First-principles data

Compound & Symmetry & Functional & Remark & n-type Fermi surface complexity factor N_v*K* from HSE06 & Effective mass m* of electrons along the axis of smallest mass from the HSE06 hybrid functional [mₑ] & Largest principal electron effective mass (HSE06) [mₑ] & min[E_CB2(k) − E_CB1(k)] for k near the CBM (HSE06) [eV] & Assured electron complexity factor (HSE06) & Assured HSE06 electron DOS effective mass [mₑ] \\
\hline
monoclinic MoN₄Sc₃ & P2/c & HSE06 & without spin-orbit coupling & 2.5 & 0.50 & 2.02 & 0.19 & 2.5 & 1.50 \\